Computed values

PET-MAD-S 1.6 (machine-learned potential) predicts that monoclinic La5TlSe2S2 in Cm has a cell volume per atom of 28.3 Å^3/atom.
HISS+SOC predicts that a nanosheet of β-As2Te3 (2-layer-thick film) has a calculated band gap of 0.69 eV. Measurements on bulk As2Te3 (monoclinic, C2/m) find a band gap of 1.0 eV (0 K).
HSE06 gives triclinic ordered Zn0.375Hg0.625Se0.5Te0.5 in P1 a calculated band gap of 0.63 eV.
OFR2 gives rhombohedral Sb2ScAlO6 in R3m a hole effective mass (harmonic mean over directions) of 1.561 m₀.
r2SCAN predicts that the (11-20) trigonal BaCo2F6 surface in P-31m (5.3 Å slab) has a magnetization M of 0.67 Bohr magnetons per atom.
LDA predicts that the (101) tetragonal NaPoSe2 surface in I41/amd (10.7 Å slab) has a calculated band gap of 0.00 eV.
PBEsol predicts that a neutral Pd vacancy in Pd3Tl2Se2 in R-3m (28-atom cell, from the pure elements) has a formation energy E_f of 0.71 eV.
HSE06 gives the (100) tetragonal ordered ZnS0.4Te0.6 surface in I-4m2 (4.1 Å slab) a surface energy σ of 0.23 J m-2.
r2SCAN predicts that the (0001) rhombohedral Co2AgSn4 surface in R-3m (9.0 Å slab) (remark: doubtful) has a N(E) within ~0.2 eV of EF of 0.590 states/eV per atom.
PET-MAD-S 1.6 (machine-learned potential) predicts that a neutral Si vacancy (V_Si) in rhombohedral Ba2PtSi in R3m (28-atom supercell, referenced to the pure elements) has a formation energy E_f of 1.13 eV.
HLE17 predicts that a neutral vanadium-on-Br antisite (next to 3 V) in a sheet of V2CdBr6 (27-atom supercell) (remark: not the ground state) has a net spin magnetic moment per cell of 22 μ_B and a maximum site-projected spin moment of 3.167 μ_B.
HSE06 predicts that the (100) monoclinic Ru2Ir3Co2 surface in C2/m (4.3 Å slab) has a calculated band gap of 0.00 eV.
r2SCAN predicts that a Zn dopant on a Pt site (Zn_Pt) in orthorhombic ScPtGe in Pnma (1 out of 8) has an energy of substitution of 1.80 eV.
optPBE-vdW gives MnCu4In in P63mc a magnetization M of 0.69 Bohr magnetons per atom.
PET-OMat-S (machine-learned potential) predicts that the (100) orthorhombic GaB4As5 surface in Imm2 (5.2 Å slab) has a surface energy σ of 1.03 J m-2.
PBEsol predicts that the (001) orthorhombic V2Pd3 surface in Cmcm (4.3 Å slab) has a calculated band gap of 0.00 eV.